individual Cr atom on the (100) surface of Pt by transition-state theory on r2SCAN+rVV10 (remark: this method missed its lab check on barriers) => hop frequency per pathway in the easiest direction at 25 °C 0.0063 s⁻¹, hop frequency per pathway in the easiest direction at 100 °C 6.0 s⁻¹, hop frequency per pathway in the easiest direction at 250 °C 15000 s⁻¹, hop frequency per pathway in the easiest direction at 400 °C 1.1e+06 s⁻¹